First-principles data

| crystal | space group | functional | C$_{abs}$/V of a small sphere in water (400–700 nm) [μm²/μm³] | C$_{abs}$/V of a small sphere in water (700–1350 nm) [μm²/μm³] |
|---|---|---|---|---|
| Au6 Ga1 Sb2 | C2/m | r2SCAN | 14 | 3.2 |
| CaPdBN | P4/nmm | r2SCAN | 14 | 9.9 |